Simulation summary

At the DFT (PBEsol) level, MgZnO2 (space group No. 160) shows an elastic tensor component C33 of 220.7 GPa and an elastic tensor component C44 of 35.97 GPa.

At the rev-vdW-DF2 level, 3R-WS2 (space group No. 160) shows an elastic tensor component C33 of 46.94 GPa and an elastic tensor component C44 of 16.98 GPa.

At the GFN1-xTB (tight binding) level, W2Zr2S3Se5 (space group No. 156) (remark: doubtful: it relaxed to a cell whose proportions differ from the given one's by over 8%) shows an elastic tensor component C33 of 76.57 GPa and an elastic tensor component C44 of 8.23 GPa.

At the GFN1-xTB (tight binding) level, NbWS4 (space group P-6m2) shows an elastic tensor component C33 of 90.75 GPa and an elastic tensor component C44 of 3.78 GPa.